Computed values

Within SCAN+rVV10, MgLu3Rh3Zn2 [Amm2] is found to have a D(E) averaged from about 0.2 eV below to about 0.2 eV above E_F of 0.469 states/eV per atom. Within vdW-DF-cx, Ge₂Nb₂SiTi₃Zr [Amm2] is found to have a D(E) averaged from about 0.2 eV below to about 0.2 eV above E_F of 0.350 states/eV per atom. CoGePtSi [P4mm] (using the PtTiGeSi cell parameters) was studied in GGA-PBEsol (remark: doubtful), where its D(E) averaged from about 0.2 eV below to about 0.2 eV above E_F equals 0.706 states/eV per atom. Within vdW-DF-C09, GeOs₄P₃Sr₂ [Amm2] (using the Sr₂Fe₄GeP₃ cell parameters) is found to have a D(E) averaged from about 0.2 eV below to about 0.2 eV above E_F of 0.431 states/eV per atom. Within GGA-PBEsol, Ni₄Pd₅ [Immm] (-1% [100] uniaxial strain) is found to have a D(E) averaged from about 0.2 eV below to about 0.2 eV above E_F of 1.606 states/eV per atom, an electron spin polarization in an energy window around E_F of -74.87 %, a maximum spin magnetic moment on a single atom of 0.797 μB, an energy relative to the unstrained structure of 0.867 meV per atom and a uniaxial tensile stress (negative in compression) of -2.128 GPa. Within rev-vdW-DF2, HfS₃Te₃Zr₂ [Cm] (-2.4% equibiaxial strain in (001)) is found to have a D(E) averaged from about 0.2 eV below to about 0.2 eV above E_F of 0.225 states/eV per atom, an energy relative to the unstrained structure of 11.05 meV per atom and a mean in-plane stress σ_∥ (positive = tensile) of -2.853 GPa. Within GGA-PBEsol, Zr3MnPd4 [P4/mmm] is found to have a D(E) averaged from about 0.2 eV below to about 0.2 eV above E_F of 0.719 states/eV per atom. Within SCAN+rVV10, PdIn [Pm-3m] is found to have a D(E) averaged from about 0.2 eV below to about 0.2 eV above E_F of 0.307 states/eV per atom and a mean Fermi velocity ⟨v_F⟩ of 11.21 10⁵ m/s.